DFT results

Within r²SCAN molecular dynamics, the recoil ejection of H from the surface of α-cristobalite SiO2(101) with 4.9 Si-CH3 per nm² (kick along the outward normal to the H atom, which has 1 H-C bond to the surface and is outermost, 1.63 nm² cell at 0 K, one trajectory after a recoil of 5.198 eV) is found to have a local moment μ_H (within atomic spheres, t = 1.79 fs) of 0.00 μ_B, a local moment μ_H (within atomic spheres, t = 4.1 fs) of 0.00 μ_B, a local moment μ_H (within atomic spheres, t = 7.65 fs) of 0.30 μ_B, a local moment μ_H (within atomic spheres, t = 16.76 fs) of 0.37 μ_B and a local moment μ_H (within atomic spheres, t = 32.46 fs) of 0.38 μ_B.